First-principles data

reaction Ru(acac)3* + H* → Ru(acac)2* + Hacac* on Ru(10-11), Hacac: acetylacetone (enol), acac: acetylacetonate / optB88-vdW//rev-vdW-DF2 (remark: the same calculation in rev-vdW-DF2 missed its lab check; close to its periodic image, so may depend on the cell's size; the saddle is only one stage's, and another may be higher; the barrier may be far too high, as the path may not begin at the reactant's lowest pose; DFT didn't follow the whole path) / activation barrier with respect to the separately adsorbed reactants 1.58 eV
surface reaction CCHCHCCHO(ads) + O(ads) → CCHCHCCO(ads) + OH(ads) on Rh(211) / r2SCAN+rVV10//rev-vdW-DF2 (remark: the same calculation in rev-vdW-DF2 missed its lab check; the slab's lower magnetic state isn't used) / activation barrier with respect to the separately adsorbed reactants 1.54 eV
EtCp(ads) + O(ads) → cyclo[C(CH2CH2)CHCHCHCH](ads) + OH(ads) on Mo(110) / r2SCAN+rVV10//rev-vdW-DF2 (remark: the same calculation in rev-vdW-DF2 missed its lab check) / activation barrier with respect to the separately adsorbed reactants 1.36 eV
surface reaction BH3(ads) + Cl(ads) → BH2(ads) + HCl(ads) on Ir(111) / RPBE//rev-vdW-DF2 (remark: only an estimate, as no saddle converged; the top lies below the separated reactants or products) / activation barrier with respect to the separately adsorbed reactants 0.92 eV
reaction Ti(N(CH3)2)3(Cp)* + H* → Ti(N(CH3)2)3* + CpH* on Al-terminated Al3Ti(110) / optB88-vdW//rev-vdW-DF2 (remark: the same calculation in rev-vdW-DF2 missed its lab check; only an estimate, as no saddle converged) / activation barrier with respect to the separately adsorbed reactants 1.79 eV
reaction Mo((CH3)3CN)2(N(CH3)2)2* + H* → Mo((CH3)3CN)2(N(CH3)2)* + HN(CH3)2* on Si-terminated tetragonal MoSi2(112) / RPBE//rev-vdW-DF2 (remark: the barrier may be far too high, as the path may not begin at the reactant's lowest pose) / activation barrier with respect to the separately adsorbed reactants 1.57 eV
surface reaction AlCl3(ads) + ScI3(ads) → AlCl3I(ads) + ScI2(ads) on Al/Sc-terminated Al3Sc(111) / r2SCAN+rVV10//rev-vdW-DF2 (remark: the same calculation in rev-vdW-DF2 missed its lab check; only an estimate, as no saddle converged; further bonds break past the saddle; the top lies below the separated reactants or products) / activation barrier with respect to the separately adsorbed reactants 0.98 eV